Computed values

When interstitial H in rhombohedral LaAlO3 [R-3c] (in its lowest form at each charge) is calculated with HSE06 (remark: rough, as the host's stress is far from linear; it may have changed its form; not checked against measurements), the change in formation energy at -1% strain under uniaxial stress along [100] in the most favourable orientation (charge +1, Fermi level at the valence band top) is 28 meV.